crystal, symmetry, theory, remark, result
orthorhombic chromium(III) fluoride, Pnma, r2SCAN+U, -, mean spins with what they induce (Cr) 3 μB
orthorhombic NbCoPd, Cmcm, r2SCAN, -, mean spins with what they induce (Co) 1.05 μB
triclinic In2CrTiF8, P-1, r2SCAN+U+rVV10, -, mean spins with what they induce (Cr) 3 μB; mean spins with what they induce (Ti) 1 μB
tetragonal Cs3Ru2OCl10, I4/mmm, r2SCAN, -, mean spins with what they induce (Ru) 1.85 μB
BaAg2MnV2O8, P-3, r2SCAN+U, -, mean spins with what they induce (Mn) 5 μB
monoclinic CsBaMnS4, P21/m, r2SCAN+rVV10, -, mean spins with what they induce (Mn) 2 μB
monoclinic TlAg2PbF8, P2/m, r2SCAN, -, mean spins with what they induce (Ag) 0.50 μB
trigonal LaScIrO6, P-31c, r2SCAN, -, mean spins with what they induce (Ir) 2.89 μB
monoclinic NaFe(SO4)F·2H2O, P21/m, r2SCAN+U, -, mean spins with what they induce (Fe) 4 μB
trigonal BaRhSbO6, P312, r2SCAN, -, mean spins with what they induce (Rh) 2 μB
monoclinic Tl3Cu2O4, C2/c, r2SCAN, -, mean spins with what they induce (Cu) 0.93 μB
orthorhombic Fr2LiMnO4, Cmc21, r2SCAN+U, -, mean spins with what they induce (Mn) 2 μB
monoclinic ZnCrO(PO4), C2/c, r2SCAN+U, -, mean spins with what they induce (Cr) 3 μB
rhombohedral Sr2Eu(PO4)2, R-3m, r2SCAN+U, -, mean spins with what they induce (Eu) 6.99 μB
triclinic Li8NbO6, P-1, r2SCAN, -, mean spins with what they induce (Nb) 0.99 μB
monoclinic La2Cr2Ge2N, C2/m, r2SCAN, "With all its spins parallel, the crystal lies 131 meV per spin above this order in r2SCAN, which is far less than in the model. So its spins don't follow the model, and none of these values can be relied on", mean spins with what they induce (Cr) 2.89 μB
orthorhombic bismuth cobaltite, Pnma, r2SCAN, -, mean spins with what they induce (Co) 3.67 μB
trigonal Ag2FeInO4, P-3m1, r2SCAN+U, -, mean spins with what they induce (Fe) 5 μB
monoclinic K3TiBr6, P21/c, r2SCAN+U+rVV10, -, mean spins with what they induce (Ti) 1 μB
tetragonal Ca2CuFeO3S, P4/nmm, r2SCAN, -, mean spins with what they induce (Fe) 4.7 μB
orthorhombic HoCoSi, Pnma, r2SCAN, "With all its spins parallel, the crystal lies 29 meV per spin above this order in r2SCAN, which is far less than in the model. So its spins don't follow the model, and none of these values can be relied on", mean spins with what they induce (Co) 0.74 μB
orthorhombic Ba2Gd(CO3)2F3, Pbcn, r2SCAN, -, mean spins with what they induce (Gd) 7 μB
YFe2Al2B, P4/mmm, r2SCAN, -, mean spins with what they induce (Fe) 1.68 μB
monoclinic GdNiB5O10, P21/c, r2SCAN+U, -, mean spins with what they induce (Gd) 7 μB; mean spins with what they induce (Ni) 2 μB